Y6C2N (C2/m), +1.5% biaxial strain in the (010) plane by DFT (PBEsol) → average volume per atom 22 Å³ per atom
Nb7Mo (P4/mmm), (110) biaxial strain, ε = -1.5% by DFT (PBEsol) → average volume per atom 17 Å³ per atom